First-principles data

wurtzite GaN with Ca on 25% of the cation sites and Nb on 12.5% of the cation sites, stress-free, one quasi-random Ga30Ca12Nb6N48 cell / HSE (remark: this method missed its lab check) / calculated bandgap energy (counting any defect levels): 2.42 eV